PBEsol run on Cs2HgGeSe4 (space group I-4, no. 82) finished: formation energy = -0.71 eV atom⁻¹
r2SCAN+rVV10 run on MnCuZn6 (space group P4/mmm, no. 123), +2% biaxial strain in the (001) plane, other dimensions held finished: magnetic moment = 0.43 Bohr magnetons per atom